Calculated properties

At the r2SCAN+D3(BJ)-ATM level, molybdenum incorporated on the silver sublattice (Mo_Ag) in AgAlO2 [P6_3/mmc, #194] (on 1 of 8 sublattice sites) (remark: doubtful: differences from other cells or methods may come from unequal k-meshes, smearings or other settings) shows a largest atomic spin magnetic moment of 2.521 Bohr magnetons.
According to HSE06, the (0001) surface of MgGa2 [P6_3/mmc, #194] (6.8 Å thick) (remark: doubtful: the cells may differ in a second way, such as a distortion that only some of them made, so their differences needn't come from the stated change) has a mean density of states in a window of roughly ±0.2 eV centred on E_F of 0.324 states/eV per atom.
At the PBEsol+D3(BJ) level, the (010) surface of CdZn2S3 [Cc, #9] (17.6 Å thick) shows an EA of 4.2 eV.
According to r2SCAN, platinum incorporated on the rhodium sublattice (Pt_Rh) in Ca2RhNiGe2 [P-4m2, #115] (on 1 of 4 sublattice sites) has an energy of substitution of -0.1 eV.
At the r2SCAN+rVV10 level, Cr substituting for Sb (3-fold site) in Sb4Te3 [R-3m] (1 in 16) (remark: doubtful: it includes the strain energy of another functional's geometry) shows an energy of substitution of 0.8 eV.
According to PBEsol, the neutral iron vacancy (V_Fe) (next to 4 Fe and 4 Mn) in MnFe2Al [F-43m, #216] (32-atom supercell, elemental reference states) (remark: doubtful) has a defect formation energy of 2.9 eV.
At the r2SCAN level, ordered AlP0.4As0.6 [Imm2, #44] shows an atomic volume of 22 Å^3/atom.
According to HSE06, HfCo2B2 [I4/mmm, #139] has a mean density of states in a window of roughly ±0.4 eV centred on E_F of 0.242 states/eV per atom.